DFT results

Crystal	Space group	System	Theory	Remark	Result
monoclinic YAl3N4	No. 8	Ga_Y, alloy with an ordered atomic arrangement	r2SCAN	-	nearest-neighbor Ga-N distance (charge state +2) 1.87 Å; off-center displacement of Ga (charge state +2) 0.43 Å; nearest-neighbor Ga-N distance (charge state +1) 1.93 Å; off-center displacement of Ga (charge state +1) 0.15 Å; nearest-neighbor Ga-N distance (charge state 0) 1.92 Å; off-center displacement of Ga (charge state 0) 0.04 Å
amorphous In-Ga oxide (In:Ga = 1:5)	-	O atom (bonded to 2 Ga; to 1 In and 2 Ga without the defect; 1.52 Å from the defect) at interstitial H (charge -1; as a hydroxyl; nearest metals Ga at 2.5 Å, Ga at 2.5 Å, Ga at 2.7 Å, Ga at 3.0 Å and Ga at 3.1 Å)	LAK on r²SCAN geometries	such values missed their lab check; a learned potential made the glass; metals trap two of the electrons, and in HSE06 such forms are almost never as stable as charge +1; includes a lasting rearrangement of the glass	¹⁷O quadrupole coupling constant (C_Q) 3.90 MHz
hydroxylated α-Al2O3(0001) (15.3 bridging OH/nm²)	-	band of the bend of OH bonded to two Al (the lower in wavenumber of 2 such; 5 modes per cell), cell covering 1.4 square nanometres	rev-vdW-DF2	such values missed their lab check in r2SCAN+rVV10	ω_harm (intensity-weighted mean) 711 cm-1
OH-terminated amorphous SiO2 (4.1 OH nm⁻²)	-	reaction O-[C3H9Si]* + InCp → O-In* + [C3H9Si]C5H5 (InCp = (cyclopentadienyl)indium) at a full inhibitor layer of (dimethylamino)trimethylsilane (bound by SiMe3(NMe2) + H* → SiC3H9* + C2H7N; 2.8 per nm²), 1.45 nm² surface unit cell, gas-phase pressure of 10 Pa	transition-state theory on r²SCAN+rVV10	not checked against measurements; one patch of a glass that a learned potential made; the slab has a lower form; with estimated vibrations	log10 of the prefactor of the reaction from the adsorbed state in s⁻¹ at 250 °C 13.1; log10 of the first-order rate constant for reaction of the adsorbed species, in s⁻¹, at 250 °C -10.3
amorphous Si2N2O with 1.7 NH2, 3.4 OH and 3.4 NH per nm²	-	recoil ejection of NH2 from the surface, entire NH2 fragment knocked perpendicularly away from the surface, initially held by 1 N–Si bond with its N atom 0.66 Å lower than the highest atom, lateral cell area 1.18 nm², 0 K	HSE06 on r²SCAN geometries	not checked against measurements; a learned potential made the glass	energy to remove a neutral NH2 fragment to infinity without any relaxation 5.04 eV
B1 magnesium oxide	-	Er_Mg, charge state +1, free-carrier scattering neglected, defect concentration 1 × 10²⁰ cm⁻³	r²SCAN + T-matrix and Boltzmann transport	this method missed its lab check on dopants that give free carriers; the defect's scattering is probably a little low	average phonon-defect scattering rate at 2 THz 4.5 ns⁻¹; average phonon-defect scattering rate at 3 THz 57 ns⁻¹; average phonon-defect scattering rate at 4 THz 460 ns⁻¹; average phonon-defect scattering rate at 6 THz 93 ns⁻¹; average phonon-defect scattering rate at 8 THz 78 ns⁻¹; average phonon-defect scattering rate at 12 THz 180 ns⁻¹
reaction MoCp2* + H* → Mo(Cp)* + CpH* on Si-terminated tetragonal MoSi2(112)	-	-	harmonic transition-state theory on rev-vdW-DF2	this method missed its lab check on barriers; the surface itself rearranges; the saddle is only one stage's, and another may be higher; DFT didn't follow the whole path	log10 of the forward rate constant in s⁻¹ at 200 °C, per site at unit coverages -0.3; log10 of the forward rate constant in s⁻¹ at 300 °C, per site at unit coverages 2.0; log10 of the forward rate constant in s⁻¹ at 400 °C, per site at unit coverages 3.6; log10 of the reverse rate constant in s⁻¹ at 300 °C, per site at unit coverages -14.7
isolated slab with 4 metal-atom layers built from bulk ferroelectric Pca21 HfO2 in the (100) orientation	-	polar c axis, 2 O replaced with F (2 F per O) on each face of a 25 Å² surface cell	HSE06 on r²SCAN+rVV10 geometries	not checked against measurements	γ_surf (mean of both faces, relative to the crystal and free HF and H2O at 0 K) -1.08 J m⁻²; energy with respect to the bulk monoclinic (P21/c) phase and isolated HF and H2O molecules at 0 K -352.4 meV per cation; energy of the parent bulk crystal relative to the bulk monoclinic (P21/c) phase 72.4 meV per cation; oxygen-to-fluorine substitution energy of the bare film per O replaced by 2 F (reactant HF, byproduct H2O, negative if favorable) -2.017 eV; size of the vacuum-level shift from one face to the other 0.00 eV; ionization energy shift with respect to the bare film (referenced to the bulk band edge, average of both faces) 1.67 eV
pair of neutral S and Ge atoms in vacuum	-	pair energy minus the sum of the isolated-atom energies, lowest state found	scalar-relativistic Hartree-Fock	not checked against measurements	V(r = 1.1 Å) 53.18 eV; V(r = 1.2 Å) 33.94 eV; V(r = 1.3 Å) 20.54 eV; V(r = 1.4 Å) 11.36 eV; V(r = 1.5 Å) 5.254 eV; V(r = 1.6 Å) 1.327 eV
conversion of adsorbed CH3C(O)O and adsorbed oxygen into adsorbed CH2C(O)O and adsorbed OH on Ru(10-15)	-	-	r²SCAN+rVV10//rev-vdW-DF2	the same calculation in rev-vdW-DF2 missed its lab check; the barrier may be too low, as DFT didn't follow the whole path	activation energy relative to the separately adsorbed reactants 1.87 eV
clean (2 × 1) Si(001) surface	-	band of the wag of PH2 bonded to Si (one mode per cell) at the reacting site after the step PH3(g) → PH2* + H* (at the two atoms of one dimer (bare Si and bare Si)), cell covering 2.4 square nanometres	PBEsol	not checked against measurements; the product may have lower forms; rough, from few k-points	infrared intensity per cell, sum of the two in-plane polarizations 67 km/mol
TiN(111)/o-Hf0.5Zr0.5O2/TiN(111) capacitor with 5.6 excess O atoms/nm²	-	Al on N's site (in the electrode's outer plane that the polarization points towards; nearest its centre are Al at 0.0 Å, O at 1.9 Å and N at 1.9 Å) in a stack	PBEsol on r²SCAN geometries	atoms' shifts narrowly missed their lab check; one small model of the interface; the oxide has a head-to-head domain wall; includes a wider rearrangement of the stack; atoms move off their sites	initial-state Ti 2p binding-energy shift caused by the defect (mean over 2 atoms 3.1 Å from the defect's centre, the 2nd highest in value of 3 sorts there) -0.03 eV; defect-induced chemical shift of the titanium 2p binding energy (initial state, one atom, highest value among 3 environments at 3.1 Å from the defect centre) 0.08 eV; initial-state Hf 4f XPS shift produced by the defect at a single atomic site 3.3 Å from its center -0.25 eV
amorphous InGaZnO4 generated with a cooling rate of 270 K/ps	-	O atom (bonded to 2 In and 1 Ga; 3.08 Å from the defect) at an O vacancy (charge 0; the missing O was bonded to 2 In, 1 Ga and 1 Zn; nearest metals Ga at 1.6 Å, In at 1.9 Å, Zn at 2.0 Å, In at 2.3 Å and In at 3.6 Å)	LAK on r²SCAN geometries	such values missed their lab check; a learned potential made the glass	¹⁷O quadrupole coupling constant (C_Q) 3.48 MHz
bare NiAl(110)	-	C atom (bonded to 3 H and C; one of 3 alike) of intact adsorbed GaEt3, coverage 1.08 per nm²	r²SCAN+rVV10	at best metastable, as a reacted form is lower	minimum bond distance r_min(C–H) 1.09 Å; longest C–H bond length 1.10 Å; internuclear distance of the carbon-carbon bond 1.53 Å; z coordinate relative to the highest non-hydrogen atom of the slab without adsorbate 3.2 Å
pair of neutral As and Pb atoms in vacuum	-	pair energy minus the sum of the isolated-atom energies, lowest state found	scalar-relativistic ωB97M-V	not checked against measurements; lacks spin-orbit coupling, which matters here	V(r = 1.1 Å) 144.6 eV; V(r = 1.2 Å) 92.09 eV; V(r = 1.3 Å) 59.16 eV; V(r = 1.4 Å) 37.98 eV; V(r = 1.5 Å) 24.08 eV; V(r = 1.6 Å) 14.84 eV
perovskite CaTiO3 with 2 Ca replaced by La and 2 Ti by Al in a supercell of 8 formula units	-	single quasirandom configuration, fully relaxed at zero pressure	r²SCAN+rVV10	not checked against measurements; the perovskite cell's tilts and polarity may come from its cation order	relative energy ΔE referenced to 0.75 perovskite CaTiO3 and 0.25 perovskite LaAlO3 55.7 meV per formula unit